First-principles data

| Compound | Space group | Case | experiment | Theory | Remark | Surface energy γ [J m-2] |
|---|---|---|---|---|---|---|
| hcp Tl | - | (11-20) facet, 5.2 Å film | Tl (phase not stated): mean surface energy = 0.56 J/m² (553 K) | WC | doubtful: it includes the strain energy of another functional's geometry | 0.4 |
| ordered Cd<sub>0.5</sub>Zn<sub>0.5</sub>Te | I-42d | (110) facet, 11.1 Å film | - | bond-order (force field) | - | 0.6 |